First-principles data

K2SCl6(001) surface [C2/m, No. 12], 11.1 Å thick film | GGA-PBEsol | electron affinity: 4.18 eV
Li4CdP2 [R-3m, No. 166], neutral Li-on-Cd antisite (Li(Cd)), vs. pure elements, 28 atoms/cell | PBEsol+D3 | formation energy: 0.29 eV
ZrNbSe4 [P2/m, No. 10], two-dimensional structure, 2-layer | r²SCAN+D3(BJ) | mean distance to the nearest neighbour: 2.624 Å | height between the outermost atoms: 9.446 Å | mean spacing of the layers: 6.193 Å
calcium indium sulfide [I422, No. 97] | DD-RSH-CAM | calculated band gap: 3.43 eV; vs experimental value: CaIn2S4 (Fd-3m): optical gap 2.03 eV (powder, direct, hydrothermal microspheres, UV-Vis DRS Tauc plot)
HfAuAg [P4/nmm, No. 129] | r²SCAN | density of states within about 0.4 eV of the Fermi level: 0.383 states/eV per atom
In6GaSn2(100) surface [C2/m, No. 12], 18.6 Å thick film | BEEF-vdW (remark: doubtful: it includes the strain energy of another functional's geometry) | surface energy: 0.40 J/m2
CrMn2Ni [Fm-3m, No. 225] | GGA-PBEsol (remark: doubtful) | lowest optical phonon at the zone centre (negative if imaginary): 227.3 cm⁻¹
β-MoGe2 [I4/mmm], Al substituting for Ge, 1 in 18 | r²SCAN+SOC | density of states within about 0.4 eV of the Fermi level: 0.246 states/eV per atom
FrLiPo [P4/nmm, No. 129], Pt dopant on a Li site (Pt(Li)), 1 in every 8 substituted | DSH | calculated widest gap near the Fermi level: 1.818 eV | calculated gap between filled and empty levels: 1.818 eV | net spin moment of the cell: 1 μB | largest spin moment on one atom: 0.627 μB
Ba4GaTaO8 [Cmmm, No. 65], Rb dopant on a Ba site (Rb(Ba)) (site 1 of 2), 25% Rb substitution | GGA-PBEsol | net spin moment of the cell: 1 μB | largest spin moment on one atom: 0.285 μB
HfTaNb2S8 [C2/m, No. 12] | r²SCAN (remark: doubtful: it includes the strain energy of another functional's geometry) | formation energy: -1.34 eV/atom
Fe2Te [P-3m1, No. 164] | OFR2 | density of states within about 0.2 eV of the Fermi level: 0.903 states/eV per atom | spin polarisation near the Fermi level: -23.14 % | largest spin moment on one atom: 2.516 μB
InGa3PAs3 [P1], Sn substituting for Ga (next to 3 As and 1 P), 1 in 12 | HSE | calculated widest gap near the Fermi level: 0.693 eV | calculated gap between filled and empty levels: 0.000 eV
Sn6AsTe3S2 [C2/m, No. 12] | HSE | density of states within about 0.4 eV of the Fermi level: 0.266 states/eV per atom
Y2BiTe [R-3m, No. 166] | GGA-PBEsol | density of states within about 0.4 eV of the Fermi level: 0.425 states/eV per atom
ScHfRuCo(110) surface [F-43m, No. 216], 4.4 Å thick film | r²SCAN | work function: 3.94 eV